## bare Mo(110) slab, surface Mo atom (bonded to 10 Mo, and to 2 F and W of the adsorbate; 0.1 Å below the adsorbate-free surface's top heavy atom) beside intact adsorbed WF6, surface concentration Γ = 0.89 nm⁻²
r2SCAN ΔSCF on r2SCAN+rVV10 geometries results
remark: its lab check passed, but had no case like this; partly dissociated, with a bond stretched by over 18%; at best metastable, as a reacted form is lower
BE(Mo 3d5/2) relative to the Fermi edge with single-line experimental calibration: 227.91 eV
Mo 3d5/2 BE shift from the substrate signal: 0.01 eV
initial-state contribution to the Mo 3d5/2 core-level shift relative to the substrate peak: 0.05 eV
core-hole screening contribution to the Mo 3d5/2 BE shift relative to the substrate signal: -0.04 eV